Computed values

r²SCAN predicts that the Mo-Zn compound MoZn₅ (Cmmm) has a crystallographic density Dx of 8.33 g/cm³, a decomposition energy (negative if stable) of 54 meV per atom, an energy of cohesion of 2.16 eV per atom and an electronic DOS g(EF) of 0.36 per eV per atom.
r2SCAN+rVV10 predicts that the Lu-Os-In compound Lu₂OsIn (P4/mmm) has a crystallographic density Dx of 12.83 g/cm³, an energy of cohesion of 5.62 eV per atom and an electronic DOS g(EF) of 0.293 per eV per atom.